Simulation summary

- amorphous Ni50Zr50 with one Zr atom replaced by Si, average over sites: DFT (r2SCAN) (remark: not checked against measurements; a learned potential made the glass; some hops differ from the host atom's; only 1 site gave a value; sites were chosen for an easy hop of the host's atom) binding energy to a neighboring Zr vacancy (positive = attractive) -0.12 eV
- the reaction TiI4* → TiI3* + I* on Al-terminated Al3Ti(110) precovered with 17.9 Ti per nm², 1.4 nm² cell: harmonic transition-state theory on rev-vdW-DF2 (remark: this method missed its lab check on clean surfaces' barriers; the program warned about an electronic state; may be too fast, as any rise to the separated fragments isn't counted) log10 of the probability of reaction per surface impingement from the gas at 300 °C 0.0
- splitting of surface-bound SiH2I2 into adsorbed SiHI2 and one hydrogen adatom on the silicon-terminated (10-12) face of TaSi2 precovered with 9.2 chlorine atoms per square nanometer, supercell area of 1.53 nm²: harmonic transition-state theory on optB88-vdW//rev-vdW-DF2 (remark: the same calculation in rev-vdW-DF2 missed its lab check on clean surfaces' barriers; the surface itself rearranges; the layer rearranges into a lower form than its reference; it may split as it lands; the layer has a lower arrangement that the search missed; counts from the reactant's rearranged layer; the top may be too high, as its layer is in a higher form than the reactant's; may include a further rebuilding of the surface; the layer is metastable) log10 of the forward rate coefficient in s⁻¹ at 200 °C -7.9, log10 of the forward rate coefficient in s⁻¹ at 300 °C -4.3, log10 of the forward rate coefficient in s⁻¹ at 400 °C -1.7
- amorphous In-Ga-Zn oxide (In:Ga:Zn = 1:4:1), O atom (bonded to 1 In and 2 Ga; 3.43 Å from the defect) at an O vacancy holding one H (charge -1; as H on metal; the missing O was bonded to 1 In, 1 Ga and 2 Zn; nearest metals Zn at 1.9 Å, Zn at 2.0 Å, Ga at 2.2 Å, In at 2.2 Å and Ga at 3.4 Å): DFT (r2SCAN) (remark: such values missed their lab check; a learned potential made the glass; metals trap two of the electrons, and in HSE06 such forms are almost never as stable as charge +1; includes a lasting rearrangement of the glass) C_Q(¹⁷O) 5.07 MHz, ηQ 0.32
- gas-phase abstraction Rh(EtCp)(CO)2 + O → Rh(cyclo[C(CHCH3)CHCHCHCH])(CO)2 + OH: PBE0-D3(BJ)//ωB97X-D3(BJ) (remark: the same calculation in ωB97M-V missed its lab check on activation energies) enthalpy of activation at 298 K (triplet pathway, from separated reactants) -51.3 kJ mol⁻¹
- saddle point for the gas-phase WOF4 + GeH4 → WH(O)F3 + GeH3F ligand-exchange reaction, on the singlet potential energy surface: ωB97X-D3(BJ) r(W–F) for the bond being broken 2.10 angstrom, Mayer bond order (MBO) of the W–F bond being broken 0.42, r(Ge–H) for the bond being broken 1.83 angstrom, Mayer bond order (MBO) of the Ge–H bond being broken 0.38, length of the forming W–H bond 1.82 angstrom, Mayer's bond order for the nascent tungsten-hydrogen bond 0.54
- IrO2 (space group P42/mnm), interstitial Pd: DFT (r2SCAN) Bader charge on Pd 0.73 e, local magnetic moment on Pd 0 Bohr magnetons, defect relaxation volume 12.7 Å³, minimum Pd-O distance 1.95 angstrom, minimum Pd-Ir distance 2.43 angstrom
- glassy Ga2O3, O atom (bonded to 3 Ga; 3.70 Å from the defect) at an O vacancy (charge +2; the missing O was bonded to 3 Ga; nearest metals Ga at 1.9 Å, Ga at 2.1 Å, Ga at 2.4 Å, Ga at 3.5 Å and Ga at 3.5 Å): LAK on r²SCAN geometries (remark: such values missed their lab check; a learned potential made the glass) C_Q(¹⁷O) 5.32 MHz
- diamond cubic Si (space group Fd-3m), Zn on Si's site next to interstitial Cr, net spin 3 μB at charge +1 and 4 μB at charge 0: DD-r²SCAN (remark: such values missed their lab check) FWHM at 0 K of the luminescence from electron capture by a centre of charge +1 0.10 eV, full width at half maximum of the emission band at 0 K for hole capture at charge 0 0.10 eV
- amorphous Ga-Zn-O with Ga:Zn = 1:1, Ga atom (bonded to 4 O at 1.82 to 1.89 Å) (the lower in coupling of 2 such), undefected host, quenched structure no. 6: HSE06 on r²SCAN geometries (remark: such values missed their lab check; a learned potential made the glass) C_Q (e²qQ/h) of ⁷¹Ga 15.5 MHz
- tungsten hemicarbide (space group No. 162), Mn impurity, Δμi ≤ 0 and vacancy E_f ≥ 0 as the only bounds on the rich limits, no limits from other compounds: PBEsol on r²SCAN geometries (remark: the same calculation in r2SCAN missed its lab check; this route is in doubt) equilibrium Ea for W-vacancy-assisted diffusion from the ground-state site, W-rich 4.34 eV, equilibrium activation energy for diffusion by the W vacancy mechanism, relative to its most stable site (C-rich limit) 4.23 eV
- wurtzite gallium mononitride (space group No. 186), B(Ga)–Mg(Ga), charge 0, C1 symmetry, local vibrational mode: the 3rd highest of 9, mostly of atoms other than the defect's B: HSE06 at r²SCAN's lattice harmonic vibrational frequency 814 1/cm
- an O vacancy with added 2 H near the interface of SiO2 on the polar faces of GaN, 0.7 Å into the amorphous SiO2 from interface 1, the Ga face, (0001), of GaN against SiO2: HISS (remark: one site in one model; the same calculation in HSE06 missed its lab check) ε(+2/0) − E_VBM, GaN 2.30 eV
- free-standing (0001) La2O3 slab (hexagonal, P-3m1) comprising 4 cation layers, planes indexed in a 3.9 × 3.9 × 6.1 Å lattice, strained by -2% along both in-plane axes, bare surfaces: HSE06 on r²SCAN+rVV10 geometries (remark: not checked against measurements; the k-mesh can miss a band edge) mean electron affinity χ of the two faces, referenced to the bulk conduction band minimum 1.22 eV
- CH3CH2OH* → CH3CH2O* + H* on Ru(0001) precovered with 5.9 Cl/nm², supercell area of 1.02 nm²: harmonic transition-state theory on RPBE//rev-vdW-DF2 (remark: any barrier to entering the layer is left out) log10 of the probability of reaction per impinging gas molecule at 300 °C, provided the layer does not block it -10.5
- precursor complex for gas-phase protolysis, Sc(N(CH3)2)3 + CH3OH → Sc(N(CH3)2)2(CH3O) + HN(CH3)2, multiplicity: singlet: ωB97X-D3(BJ) entropy relative to the separated reactants at 298 K and 1 bar -144.8 J/(mol K), total Hirshfeld charge of the reactant 1 fragment -0.25 e